compound  space group  case  method  maximum first-shell bond length around nitrogen [Å]  average transverse strain [%]
Hf1 Mo1 N2  Pnnm  -0.5% uniaxial strain along [010]  DFT-PBEsol  2.225  0.143